Within r²SCAN+rVV10 with HSE06 band edges, P42/mnm IrO2(100) on Pmc21 AlGaN2(100) [wurtzite (11-20)] (remark: this method failed a lab check: a barrier's change between two metals on one substrate) is found to have a Schottky barrier to the conduction band of 2.22 eV and a Schottky barrier to the valence band of 2.16 eV.

Within HSE06 with r²SCAN's spin-orbit shift, Mo0.75W0.25Se2 on MoTe2 is found to have a computed bandgap of MoTe2 of 1.37 eV and a computed bandgap of Mo0.75W0.25Se2 of 1.78 eV.

Within a dielectric-dependent hybrid + spin-orbit coupling, the junction between Ba0.5Pb0.5TiO3 and KTa0.5Nb0.5O3 (substrate: Ba0.5Pb0.5TiO3(001)) (remark: this method failed a lab check: barrier for electrons) is found to have a conduction band discontinuity ΔEc (positive if higher in KTa0.5Nb0.5O3) of -0.149 eV.

a Pt3Ir/a-HfO2 stack was studied in r²SCAN with HSE06 band edges (remark: a learned potential made the glass; doubtful), where its Schottky barrier to the valence band equals 2.88 eV.

a film of trigonal SrMg2As2 (0001) on cubic La2Zr2O7 (110) was studied in r²SCAN+rVV10, where its work of separation equals 0.864 J/m^2, its minimum interfacial distance equals 1.99 Å and its interface dipole barrier equals 0.898 eV.

a film of cubic LiCl (100) on cubic BeSe (110), coincidence cell 2 was studied in r²SCAN+rVV10, where its work of separation equals 0.346 J/m^2, its minimum interfacial distance equals 2.13 Å and its interface dipole barrier equals -1.19 eV.

the Ti8Ga4N(100) surface (No. 123) was studied in r²SCAN, where its γ_surf equals 1.85 J/m^2.

Within r²SCAN+rVV10 with HSE06 band edges, single-layer Sb2Te3 contacted by Ti3C2Cl2 (remark: this method failed a lab check: a barrier's change between two contacts, against spectra) is found to have a Schottky barrier to the conduction band of 0.146 eV and a Schottky barrier to the valence band of 0.588 eV.

a film of cubic ScSb (100) on cubic CaSe (100) was studied in r²SCAN+rVV10 (remark: this method failed a lab check: work of separation), where its work of separation equals 1.13 J/m^2.

Zr2N (P-3m1) was studied in r²SCAN, where its computed band gap equals 0.00 eV.

Within HSE06 + spin-orbit coupling, GaAs/Al0.5Ga0.5As on GaAs(001) is found to have a conduction band discontinuity ΔEc (positive if higher in Al0.5Ga0.5As) of 0.362 eV, a valence band discontinuity ΔEv (positive if higher in GaAs) of 0.290 eV, a computed bandgap of GaAs of 1.30 eV and a computed bandgap of Al0.5Ga0.5As of 1.96 eV. In experiments on the interface of GaAs with Ga0.5Al0.5As, the valence band offset is 210 meV (in size, deduced from two-dimensional hole gas at modulation-doped heterojunction).

a film of cubic LiH (100) on tetragonal Ca4P2O (001) was studied in r²SCAN+rVV10, where its work of separation equals 0.546 J/m^2, its minimum interfacial distance equals 2.40 Å and its interface dipole barrier equals 0.194 eV.

Within r²SCAN+rVV10, a film of hexagonal TaS2 (0001) on cubic ZnS (100) (remark: this method failed a lab check: work of separation) is found to have a work of separation of 0.361 J/m^2.

Within r²SCAN+rVV10, a film of rhombohedral Sb2Te3 (0001) on tetragonal Ag4SiO4 (101) is found to have a work of separation of 0.758 J/m^2, a minimum interfacial distance of 2.68 Å and an interface dipole barrier of -0.494 eV.

Within r²SCAN+rVV10, a film of hexagonal Nb2AlC (0001) on tetragonal CaZnF4 (101) is found to have a minimum interfacial distance of 2.15 Å and an interface dipole barrier of 1.01 eV.

tetragonal SnO2 (101) on top of rhombohedral Sr3V2O8 (0001) was studied in r²SCAN+rVV10 with HSE06 band edges, where its valence band discontinuity ΔEv (positive if higher in SnO2) equals 0.985 eV and its conduction band discontinuity ΔEc (positive if higher in SnO2) equals -1.40 eV.

Cd4OS3 (No. 121) was studied in r²SCAN+rVV10, where its D_calc equals 5.20 g/cm^3, its decomposition energy (negative if stable) equals 58 meV per atom and its cohesive energy equals 3.03 eV per atom.

Within r²SCAN, HoZrPt (No. 189) is found to have a ΔHf of -0.94 eV per atom.

a film of SiO2 (001) [I-42d] on cubic GaAs (100) was studied in r²SCAN+rVV10, where its minimum interfacial distance equals 1.85 Å.

Within r²SCAN+rVV10, a film of cubic KBr (100) on tetragonal AgGaTe2 (101) is found to have a work of separation of 0.188 J/m^2, a minimum interfacial distance of 2.84 Å and an interface dipole barrier of -0.579 eV.

Ir(001) on SnO2-ended BaSnO3(001) (cubic perovskite structure) was studied in r²SCAN+rVV10, where its interfacial distance equals 2.08 Å.

Pm-3m HoTl(110) on F-43m BeSe(110) was studied in r²SCAN+rVV10 (remark: this method failed a lab check: work of separation), where its work of separation equals 1.19 J/m^2.

Within r²SCAN+rVV10 with HSE06 band edges, the Pd (001)/BeO (10−10) interface is found to have a Schottky barrier to the conduction band of 5.72 eV.

Within r²SCAN, Y2Hf2Cu2O (No. 139) is found to have a D_calc of 8.49 g/cm^3, a decomposition energy (negative if stable) of 58 meV per atom, a cohesive energy of 5.51 eV per atom and an electronic density of states at the Fermi level N(EF) of 0.12 per eV per atom.